DFT results

formula	system	functional	remark	result
α-Al$_2$O$_3$	$\mathrm{Si_{Al}}$–$\mathrm{Hf_{Al}}$, charge -1, spin 1/2, about C3 symmetry, nucleus: O with 3 Al at 1.85 to 1.95 Å and 1 Si at 1.87 Å, 1.87 Å from the atom with the most spin, mean of 3 alike	HSE06	this charge is never the stable one	isotropic ¹⁷O hyperfine coupling a -92.7 MHz; axial ¹⁷O hyperfine coupling b (A∥ = a + 2b) -12.6 MHz; quadrupole coupling eQVzz/h of ¹⁷O 2.01 MHz; field-gradient asymmetry η 0.54; net spin on the atom (in its Voronoi cell) 0.087 electrons; net s spin on the atom (in its PAW sphere) 0.010 electrons
monoclinic HfO$_2$	point defect $\mathrm{Ir_{Hf}}$, charge -2, spin 1/2, about C1 symmetry, nucleus: O with 3 Hf at 2.04 to 2.13 Å, 3.03 Å from the atom with the most spin	PBEsol on HSE06 geometries	this charge is never the stable one	isotropic ¹⁷O hyperfine coupling a -5.58 MHz; axial ¹⁷O hyperfine coupling b (A∥ = a + 2b) -1.61 MHz; net spin on the atom (in its Voronoi cell) 0.011 electrons